DD-RSH-CAM run on ZnSnN2 (Pmc21) finished: theoretical band gap by DD-RSH-CAM = 1.41 eV